Computed values

hydroxylated monoclinic HfO2(001), with 7.6 bridging OH per nm², band of the bend of OH bonded to two Hf (the 2nd highest in wavenumber of 4 such; one mode per cell) at the reacting site after the step O-H* + HfCl4 → O-HfCl3* + HCl, 1.1 nm² cell by rev-vdW-DF2 (remark: not checked against measurements; the product may have lower forms) -> IR intensity per cell from the dynamic dipole normal to the surface 0.7 km/mol
α-cristobalite SiO2(101) with 4.9 single silanols per nm², O atom (in HORu; bonded to H and Ru; accepting an H bond from O) of the adsorbed product of the step O-Ru(C5H5)* + H2O + H2O → O-Ru(OH)* + CpH + H2O (earlier: RuCp2 binds at O-H and loses Cp as CpH), coverage 0.61 per nm² by r2SCAN on r2SCAN+rVV10 geometries (remark: the product may have lower forms) -> initial-state Bader charge of O (no core hole) -1.20 e, Bader charge of O with the core hole (hole charge included) -0.77 e, ground-state local spin moment of O 0.14 Bohr magnetons, on-site spin magnetic moment μs of O (XPS final state, with core hole) 0.03 Bohr magnetons, adsorbate Bader electron gain in the core-hole state (overstates charge transfer) 0.28